{"formula": "monoclinic V8CrW", "sg": "C2/m", "xc": "MACE-MPA-0 (machine-learned potential)", "cell volume per atom [Å³ per atom]": 13}
{"formula": "SiSe2", "sg": "P-3m1", "case": "+0.75% biaxial strain in the (0001) plane", "xc": "rVV10", "electron band mass [m0]": 0.29}
{"formula": "trigonal boron monosulfide", "sg": "P-3m1", "lab value": "BS (rhombohedral (r-BS), R-3m): optical gap = 3.1 eV (powder, absorption onset at 400 nm, p-type, UV-vis absorption)", "xc": "HSE06+D3", "calculated E_gap [eV]": 3.2}
{"formula": "V2MoTe6", "sg": "P-6m2", "xc": "MS-B86bl", "maximum spin magnetic moment on a single atom [μB]": 1.138}